RhSi [Pnma], Ni on Si's site / DFT-r2SCAN (remark: not checked against measurements; it's magnetic in only some functionals) / ΔE$_{f}$ relative to the most stable Ni site (Rh-rich limit set by E$_{f}$ = 0 for a native defect) 0.00 eV / ΔE$_{f}$ relative to the most stable Ni site (Si-rich limit set by E$_{f}$ = 0 for a native defect) 4.70 eV / ΔE$_{f}$ relative to the most stable Ni site (midpoint chemical potentials) 1.60 eV